Computed values

When a boron substitutional on gallium adjacent to an arsenic-on-gallium antisite in cubic AsGa (Cs-symmetric defect, net charge +1) is calculated with r2SCAN, the average distance between the defect B and its 4 neighbouring As atoms in a supercell of 64 lattice sites sampled at a single k-point is 2.160 Å and the total spin magnetic moment is 1 μ_B.